Relaxed structures from a DFT study of AlH(CH3) adsorbed on Al/Sc-terminated Al3Sc(111) precovered with 8.6 Cl per nm²

They can include metastable forms and reference structures, such as a clean host or a free molecule. Learned potentials proposed many of the starting structures, and made any amorphous part.

A slab (Al49CCl10H4Sc16), relaxed in rev-vdW-DF2 with the first 32 atoms held:
80
Lattice="11.5808 0 0 -5.7904 10.0292 0 0 0 25" pbc="T T F"
Sc 0 0 6
Al 2.895 0 6
Sc 5.79 0 6
Al 8.686 0 6
Al -1.448 2.507 6
Al 1.448 2.507 6
Al 4.343 2.507 6
Al 7.238 2.507 6
Sc -2.895 5.015 6
Al 0 5.015 6
Sc 2.895 5.015 6
Al 5.79 5.015 6
Al -4.343 7.522 6
Al -1.448 7.522 6
Al 1.448 7.522 6
Al 4.343 7.522 6
Al 1.448 0.836 8.364
Al 4.343 0.836 8.364
Al 7.238 0.836 8.364
Al 10.133 0.836 8.364
Sc 0 3.343 8.364
Al 2.895 3.343 8.364
Sc 5.79 3.343 8.364
Al 8.686 3.343 8.364
Al -1.448 5.85 8.364
Al 1.448 5.85 8.364
Al 4.343 5.85 8.364
Al 7.238 5.85 8.364
Sc -2.895 8.358 8.364
Al 0 8.358 8.364
Sc 2.895 8.358 8.364
Al 5.79 8.358 8.364
Al -0.001 1.639 10.694
Al 5.787 1.643 10.743
Sc 2.873 1.665 10.749
Sc 8.673 1.69 10.729
Al 1.466 4.242 10.73
Al 4.279 4.18 10.743
Al 7.262 4.24 10.735
Al -4.337 9.196 10.71
Al -1.434 9.224 10.706
Al 4.385 9.233 10.689
Al -1.486 4.192 10.776
Al -2.895 6.711 10.808
Sc -0.004 6.709 10.784
Al 2.928 6.693 10.788
Sc 5.776 6.691 10.757
Al 1.456 9.203 10.755
Al 1.317 2.541 12.906
Al 3.038 9.971 12.947
Al 4.323 2.509 13.049
Al 7.13 2.537 12.98
Al 5.79 4.929 13.01
Al 0.012 4.964 13.028
Al 1.498 7.595 13.027
Al -4.361 7.667 13.008
Al 10.133 2.504 13.087
Al -1.511 7.578 13.085
Al 4.354 7.606 13.133
Al -2.82 9.929 13.083
Sc 5.83 0.01 13.228
Sc 0.062 0.055 13.241
Sc 2.889 5.016 13.305
Sc 8.665 5.018 13.307
H 1.191 1.485 14.412
Cl 6.735 1.57 15.037
Cl 3.656 3.219 15.119
Cl 9.531 3.276 15.138
Cl 0.952 5.025 15.091
Cl 6.74 5.231 15.064
Cl -1.956 6.643 15.101
Cl 3.832 6.67 15.136
Cl 0.811 8.41 15.064
Cl 5.454 9.669 15.815
Al 1.345 1.067 16.133
Cl -2.608 9.959 16.147
H 0.06 2.964 17.254
C 0.967 2.393 17.494
H 1.801 3.095 17.626
H 0.8 1.871 18.45

A slab (Al49CCl10H4Sc16), relaxed in rev-vdW-DF2 with the first 32 atoms held:
80
Lattice="11.5808 0 0 -5.7904 10.0292 0 0 0 25" pbc="T T F"
Sc 0 0 6
Al 2.895 0 6
Sc 5.79 0 6
Al 8.686 0 6
Al -1.448 2.507 6
Al 1.448 2.507 6
Al 4.343 2.507 6
Al 7.238 2.507 6
Sc -2.895 5.015 6
Al 0 5.015 6
Sc 2.895 5.015 6
Al 5.79 5.015 6
Al -4.343 7.522 6
Al -1.448 7.522 6
Al 1.448 7.522 6
Al 4.343 7.522 6
Al 1.448 0.836 8.364
Al 4.343 0.836 8.364
Al 7.238 0.836 8.364
Al 10.133 0.836 8.364
Sc 0 3.343 8.364
Al 2.895 3.343 8.364
Sc 5.79 3.343 8.364
Al 8.686 3.343 8.364
Al -1.448 5.85 8.364
Al 1.448 5.85 8.364
Al 4.343 5.85 8.364
Al 7.238 5.85 8.364
Sc -2.895 8.358 8.364
Al 0 8.358 8.364
Sc 2.895 8.358 8.364
Al 5.79 8.358 8.364
Al 5.814 1.635 10.746
Sc 8.684 1.675 10.75
Al -1.457 4.174 10.707
Al 1.466 4.213 10.704
Al 4.304 4.185 10.724
Al 7.242 4.199 10.713
Al -2.876 6.65 10.664
Sc -0.002 6.69 10.739
Al 2.917 6.662 10.739
Al 1.392 9.194 10.723
Al 4.376 9.241 10.743
Al 0.008 1.671 10.78
Sc 2.893 1.686 10.763
Sc 5.804 6.696 10.779
Al -4.371 9.197 10.764
Al -1.446 9.212 10.764
Al 1.362 2.548 13.017
Al 7.218 2.512 13.043
Al -1.487 2.649 13.039
Al 4.389 2.584 12.992
Al 0.037 5.001 13.041
Al 5.832 4.958 12.98
Al -1.565 7.483 12.963
Al 4.264 7.535 13.012
Al 1.479 7.581 12.999
Al -2.875 10.002 13.011
Al 2.913 9.951 12.998
Sc -2.876 5.045 13.129
Al -4.259 7.59 13.08
Sc 2.887 5.026 13.245
Sc 11.563 0.026 13.285
Sc -0.012 10.028 13.277
H -2.044 5.542 14.858
Cl 3.737 3.385 15.037
Cl 6.85 5.024 15.025
Cl 0.673 8.229 15.041
Cl 3.84 0.031 15.067
Cl 9.642 0.206 15.061
Cl 0.959 1.645 15.086
Cl 6.759 1.63 15.093
Cl 3.747 6.64 15.067
Cl 6.606 8.349 15.096
Al -1.468 4.055 15.433
Cl 0.66 4.974 15.468
H 8.69 2.847 17.18
C -1.911 3.345 17.192
H -1.155 2.613 17.513
H -1.941 4.161 17.93

A slab (Al49CCl10H4Sc16), relaxed in rev-vdW-DF2 with the first 32 atoms held:
80
Lattice="11.5808 0 0 -5.7904 10.0292 0 0 0 25" pbc="T T F"
Sc 0 0 6
Al 2.895 0 6
Sc 5.79 0 6
Al 8.686 0 6
Al -1.448 2.507 6
Al 1.448 2.507 6
Al 4.343 2.507 6
Al 7.238 2.507 6
Sc -2.895 5.015 6
Al 0 5.015 6
Sc 2.895 5.015 6
Al 5.79 5.015 6
Al -4.343 7.522 6
Al -1.448 7.522 6
Al 1.448 7.522 6
Al 4.343 7.522 6
Al 1.448 0.836 8.364
Al 4.343 0.836 8.364
Al 7.238 0.836 8.364
Al 10.133 0.836 8.364
Sc 0 3.343 8.364
Al 2.895 3.343 8.364
Sc 5.79 3.343 8.364
Al 8.686 3.343 8.364
Al -1.448 5.85 8.364
Al 1.448 5.85 8.364
Al 4.343 5.85 8.364
Al 7.238 5.85 8.364
Sc -2.895 8.358 8.364
Al 0 8.358 8.364
Sc 2.895 8.358 8.364
Al 5.79 8.358 8.364
Al 5.791 1.647 10.737
Al 0.006 1.652 10.666
Sc 8.685 1.689 10.736
Al 4.287 4.183 10.747
Al 7.272 4.242 10.723
Al -4.345 9.19 10.679
Al -1.437 9.229 10.717
Al 1.443 9.199 10.748
Al 4.342 9.21 10.659
Sc 2.874 1.659 10.802
Al -1.479 4.186 10.776
Al 1.468 4.213 10.778
Al -2.895 6.699 10.802
Sc -0.011 6.699 10.783
Al 2.917 6.686 10.776
Sc 5.773 6.703 10.751
Al 3.002 9.964 12.94
Al 1.323 2.473 13.034
Al 7.15 2.545 12.969
Al 0.036 4.953 13.037
Al 5.823 4.951 12.993
Al 1.48 7.598 13.024
Al -4.367 7.65 13.003
Sc 5.777 10.012 13.04
Al -1.404 2.489 13.091
Al 4.369 2.556 13.051
Al -1.525 7.59 13.068
Al 4.332 7.607 13.124
Sc 5.818 0.025 13.224
Al -2.893 9.946 13.179
Sc -2.885 5.015 13.293
Sc 2.921 5.048 13.309
H 1.404 2.341 14.779
Cl 6.817 1.557 15.023
Cl 6.782 5.327 15.033
Cl 9.566 3.302 15.132
Cl 3.91 3.394 15.137
Cl 0.999 5.078 15.096
Cl -1.922 6.658 15.094
Cl 0.806 8.429 15.057
Cl 3.851 6.737 15.155
Cl 11.388 0.035 15.653
Cl 3.255 0.097 15.736
Al 1.499 1.411 16.141
C 1.414 2.29 17.866
H 0.529 2.942 17.913
H 2.307 2.909 18.035
H 1.343 1.554 18.681

A slab (Al49CCl10H4Sc16), relaxed in rev-vdW-DF2 with the first 32 atoms held:
80
Lattice="11.5808 0 0 -5.7904 10.0292 0 0 0 25" pbc="T T F"
Sc 0 0 6
Al 2.895 0 6
Sc 5.79 0 6
Al 8.686 0 6
Al -1.448 2.507 6
Al 1.448 2.507 6
Al 4.343 2.507 6
Al 7.238 2.507 6
Sc -2.895 5.015 6
Al 0 5.015 6
Sc 2.895 5.015 6
Al 5.79 5.015 6
Al -4.343 7.522 6
Al -1.448 7.522 6
Al 1.448 7.522 6
Al 4.343 7.522 6
Al 1.448 0.836 8.364
Al 4.343 0.836 8.364
Al 7.238 0.836 8.364
Al 10.133 0.836 8.364
Sc 0 3.343 8.364
Al 2.895 3.343 8.364
Sc 5.79 3.343 8.364
Al 8.686 3.343 8.364
Al -1.448 5.85 8.364
Al 1.448 5.85 8.364
Al 4.343 5.85 8.364
Al 7.238 5.85 8.364
Sc -2.895 8.358 8.364
Al 0 8.358 8.364
Sc 2.895 8.358 8.364
Al 5.79 8.358 8.364
Al 5.807 1.638 10.703
Sc 8.68 1.676 10.738
Al -1.492 4.184 10.666
Al 7.228 4.192 10.713
Al 2.909 6.633 10.74
Al -2.887 6.674 10.713
Sc 5.785 6.69 10.748
Al -4.395 9.195 10.747
Al -1.429 9.227 10.732
Al 1.404 9.189 10.733
Al 4.362 9.246 10.726
Al 0.006 1.662 10.758
Sc 2.898 1.669 10.76
Al 1.459 4.204 10.766
Al 4.334 4.175 10.78
Sc -0.008 6.67 10.782
Al 1.391 2.506 13.004
Al 7.195 2.487 13.025
Al -1.444 2.631 12.967
Al 4.406 2.563 13.02
Al 5.907 4.981 13.036
Al -4.342 7.542 13.045
Al -1.536 7.516 12.98
Al 4.246 7.545 12.988
Al 1.48 7.595 13.019
Al -2.866 9.958 12.996
Al 2.909 9.98 12.997
Al -0.002 4.915 13.086
Sc 8.68 4.987 13.14
Sc 5.791 0.011 13.258
Sc 11.567 0.015 13.27
Sc 2.905 5.02 13.284
H 8.683 4.026 14.878
Cl 3.929 0.078 15.045
Cl 9.667 0.309 15.039
Cl -1.982 6.598 15.027
Cl 0.986 1.671 15.06
Cl 3.82 3.362 15.087
Cl 1.013 5.138 15.103
Cl 4.022 6.597 15.054
Cl 6.694 8.377 15.092
Cl 0.951 8.472 15.077
Al 7.098 4.239 15.431
Cl 6.846 1.933 15.455
C 6.691 4.974 17.188
H 6.872 6.059 17.208
H 5.638 4.795 17.45
H 7.325 4.498 17.952

A slab (Al49CCl10H4Sc16), relaxed in rev-vdW-DF2 with the first 32 atoms held:
80
Lattice="11.5808 0 0 -5.7904 10.0292 0 0 0 25" pbc="T T F"
Sc 0 0 6
Al 2.895 0 6
Sc 5.79 0 6
Al 8.686 0 6
Al -1.448 2.507 6
Al 1.448 2.507 6
Al 4.343 2.507 6
Al 7.238 2.507 6
Sc -2.895 5.015 6
Al 0 5.015 6
Sc 2.895 5.015 6
Al 5.79 5.015 6
Al -4.343 7.522 6
Al -1.448 7.522 6
Al 1.448 7.522 6
Al 4.343 7.522 6
Al 1.448 0.836 8.364
Al 4.343 0.836 8.364
Al 7.238 0.836 8.364
Al 10.133 0.836 8.364
Sc 0 3.343 8.364
Al 2.895 3.343 8.364
Sc 5.79 3.343 8.364
Al 8.686 3.343 8.364
Al -1.448 5.85 8.364
Al 1.448 5.85 8.364
Al 4.343 5.85 8.364
Al 7.238 5.85 8.364
Sc -2.895 8.358 8.364
Al 0 8.358 8.364
Sc 2.895 8.358 8.364
Al 5.79 8.358 8.364
Al 5.793 1.619 10.699
Al 0.019 1.651 10.74
Sc 8.68 1.681 10.74
Al -1.519 4.222 10.689
Al 2.92 6.628 10.744
Al -2.918 6.663 10.715
Sc 5.789 6.687 10.731
Al -4.381 9.2 10.704
Al 1.404 9.189 10.74
Sc 2.91 1.668 10.8
Al 1.438 4.2 10.804
Al 4.307 4.163 10.761
Al 7.247 4.173 10.776
Sc 0.004 6.682 10.765
Al -1.488 9.17 10.771
Al 4.343 9.224 10.772
Al -1.399 2.643 12.896
Al 5.81 4.953 12.928
Al 1.391 2.51 13.038
Al -1.596 7.443 12.964
Al 1.544 7.584 13.008
Al -4.314 7.654 13.022
Al 2.86 10.021 13.047
Al 7.151 2.416 13.116
Al 4.458 2.544 13.114
Al -0.08 4.986 13.143
Al 4.342 7.53 13.055
Al -2.929 9.965 13.075
Sc -0.037 9.95 13.234
Sc 11.533 0.051 13.276
Sc 2.911 5.017 13.334
Sc 8.586 5.027 13.431
H 6.858 5.572 14.487
Cl 9.693 0.029 15.088
Cl 3.976 0.074 15.081
Cl 0.963 1.584 15.093
Cl 8.122 3.034 15.119
Cl 1.002 5.089 15.14
Cl 4.08 6.589 15.13
Cl 0.84 8.38 15.064
Cl 3.857 3.354 15.156
Cl -2.189 5.942 15.871
Cl -4.705 8.276 16.094
Al 7.191 6.13 16.154
H 6.077 4.074 17.193
C 6.366 5.071 17.555
H 5.466 5.577 17.934
H 7.07 4.94 18.39
